First-principles data

Formula, Space group, System, Functional, Remark, Result
isolated AlN(0001) slab of 7 cation planes built from the P6_3mc wurtzite phase, -, "2×2 cell, 3 OH⁻ on the positive face and 3 H⁺ on the negative face, 1 Lu substituting Al per 33 Å² cell, dopants in the outermost cation layer of the negative face", LDA on r2SCAN+rVV10 geometries, the same calculation in r2SCAN+rVV10 missed its lab check, "Lu segregation energy from the middle of the slab, negative values favourable 0.110 eV per Lu"
hexagonal indium nitride, -, "B_In center, +1 charge state with 1 unpaired electron, B relaxed away from the lattice site, without free-carrier scattering, 1e20 defects per cm³, orientationally averaged", r2SCAN + T-matrix and Boltzmann transport, this method missed its lab check on dopants that give free carriers; leaves out scattering by the defect's spin or reorientation, lattice thermal conductivity at room temperature with defect scattering from the mass difference only 68.4 W/m·K
diamond cubic Si, Fd-3m, "Sn on Si's site next to interstitial Ni, charge +1, spin 1/2, about Cs symmetry, nucleus: Si with 1 Ni at 2.26 Å and 4 Si at 2.34 to 2.47 Å, 2.26 Å from the atom with the most spin", hybrid DFT (HSE06), sensitive to the k-mesh; the isotropic part lacks core polarization, ²⁹Si principal hyperfine coupling constant (smallest in magnitude) 0.94 MHz; median-magnitude eigenvalue of A(²⁹Si) 1.33 MHz; silicon-29 hyperfine interaction along the principal axis of strongest coupling -34.3 MHz
zinc-blende GaP, F-43m, "Ga on P's site, net spin 1 μB at charge -1 and 0 μB at charge -2", hybrid DFT (HSE06), such values missed their lab check, luminescence band width at 0 K for capture of an electron by the defect with charge -1 0.20 eV; emission FWHM at 0 K for hole capture in charge state -2 0.17 eV
Re-for-Ta substitution in amorphous Ta40W35Si25, -, average over sites, DFT (r2SCAN), not checked against measurements; a learned potential made the glass; only 2 sites gave a value; sites were chosen for an easy hop of the host's atom, energy gained on bringing a Ta vacancy from far away to a neighbouring site -0.26 eV; vacancy exchange barrier with a neighboring Ta vacancy 1.25 eV; relative activation energy for vacancy hopping vs Ta (barrier difference less binding) 0.57 eV
MoH2Cp2 adsorbed on Mo(321) precovered with 10.8 NH per nm², -, slab cell with a surface area of 1.67 nm², rev-vdW-DF2, a pose with a barely broken bond is lower; an adsorbed state may be short-lived, net QTAIM charge on the adsorbate -0.01 e; change in surface work function after adsorption 0.07 eV; highest harmonic wavenumber of the adsorbate 3171 cm^-1
unfunctionalized TiN(100), -, "ordered monolayer of the thiol C12H23F3S (R-SH → RS* + ½ H2, R = 12,12,12-trifluorododecyl), 2-molecule cell, 3.2 molecules/nm²", optB88-vdW on rev-vdW-DF2 geometries, not checked against measurements, grafting energy per molecule from the vapour onto the ungrafted surface (favourable when negative) -2.60 eV
anatase TiO2/SiO2 (001) superlattice, -, "period of 2 + 1 cation planes, relaxed to zero stress, C2/c symmetry, axes a ≤ b referred to the ideal anatase cell", PBEsol on r2SCAN+rVV10 geometries, this method missed its lab check, optical dielectric constant along the a axis 5.52; optical dielectric constant along the b axis 5.52; ε_∞ along c 5.41
BN, F-43m, "C on B's site next to a vacancy of B, charge +1, spin 3/2, about Cs symmetry, nucleus: B with 4 N at 1.52 to 1.59 Å, 4.08 Å from the atom with the most spin, mean of 2 alike", hybrid DFT (HSE06), in a test radical the isotropic part was over 25% off the all-electron value, A(¹¹B) principal value (smallest in magnitude) -4.50 MHz; middle ¹¹B hyperfine tensor eigenvalue (ordered by magnitude) -7.35 MHz; ¹¹B hyperfine tensor eigenvalue of largest magnitude -8.01 MHz; core spin-polarisation contribution to the ¹¹B Fermi contact term 0.61 MHz
the reaction MoI4* → MoI3* + I* on Si-terminated tetragonal MoSi2(112) precovered with 19.4 Mo per nm², -, 1.24 nm² cell, RPBE//rev-vdW-DF2, "the surface itself rearranges; the layer rearranges into a lower form than its reference; an adsorbed state may be short-lived; it may split as it lands; the barrier may be too high, as the path starts above the reactants' lowest state; only an estimate, as no saddle converged; further bonds break past the saddle", activation energy from the adsorbed reactant 0.62 eV
surface reaction MoCl5* → MoCl4* + Cl* over Si-terminated Mo3Si(110) with a preadsorbed Cl density of 7.4 per nm², -, slab cell with a surface area of 1.35 nm², rev-vdW-DF2, "this method missed its lab check on clean surfaces' barriers; the layer rearranges into a higher form than its reference, and a lower one may exist; it binds differently on the clean surface", "E_TS(covered) − E_TS(clean), both relative to the gas phase 3.39 eV"
splitting of surface-bound Ta(CH3O)2(NH2) into surface-bound Ta(CH3O)(NH2) and CH3O on the nitrogen-terminated (10-11) face of the epsilon phase of TaN, -, -, rev-vdW-DF2, this method puts whole depositions too far uphill, ΔE_r (each adsorbed species calculated separately) -0.38 eV